Simulation summary

rev-vdW-DF2 gives the reaction HCOOH* + F* → HCOO* + HF* on Mo(110) precovered with 7.1 F per nm² (1.12 nm² cell) (remark: this method missed its lab check on clean surfaces' barriers; the layer rearranges into a higher form than its reference, and a lower one may exist; an adsorbed state may be short-lived) a reverse barrier referenced to the products adsorbed separately of 0.10 eV.